Simulation summary

According to PBEsol, orthorhombic NbW (space group Cmm2) has a computed E_g of 0.00 eV.
According to r2SCAN, Hf3TiGe2 (space group Fmm2) has a D_calc of 10.90 g/cm3, a mean nearest-neighbour (NN) spacing of 2.728 Å, a unit-cell edge length a of 5.232 Å, a lattice constant b of 9.159 Å, a c-axis length of 9.265 Å and an average distance from Hf to its 15 nearest neighbors of 3.165 Å.
At the PBEsol level, cubic TiPtSi (space group F4̄3m) (at 2 GPa) shows a min. optical phonon freq. at Γ (imag. as negative) of 263.9 cm⁻¹, an isotropic average of the lattice thermal conductivity tensor at 300 K of 34.20 W/m-K and an isotopically pure lattice thermal conductivity κ_pure at 300 K, averaged over x, y and z of 35.86 W/m-K.
According to HSE06+D3(BJ), SnSbSe3 (space group R-3) has a volume of 26.6 Å3/atom.
At the r2SCAN level, tetragonal BaPdSnSi₂ (space group I4mm) (on the lattice of BaPdGeSi2) shows a computed E_g of 0.00 eV.
At the PBEsol level, GeZr2C3 (space group P3m1) shows a min. optical phonon freq. at Γ (imag. as negative) of 37.98 cm⁻¹.
According to r2SCAN, V₂GaC MAX phase has a volume of 11.8 Å3/atom.
According to TASK, MoVTe4 (space group P-6m2) has a net spin moment of 0.17 μB per atom.
At the PET-OMAD-S (machine-learned potential) level, monoclinic Mg₂SnPbS₂Se₂ (space group Cm) (+1% uniaxial strain along [001]) shows a ΔE vs. the undeformed cell of 0.396 meV atom⁻¹ and an applied uniaxial stress (σ > 0 for tension) of 0.581 GPa.
According to r2SCAN, tetragonal ordered AlP₀.₈Sb₀.₂ (space group I4̄) (-4.5% biaxial strain in the (001) plane) has a volume of 20.9 Å3/atom.
According to r2SCAN, monoclinic Sc₂SnSe₄ (space group C2/m) (remark: without LO-TO splitting) has a highest-frequency Γ mode without LO–TO splitting of 273 cm⁻¹.
According to r2SCAN, tetragonal MoRh₆Sn (space group P4/mmm) (on the lattice of MoRh6Ga) has a DOS near E_F (about ±0.2 eV) of 0.592 states/eV per atom.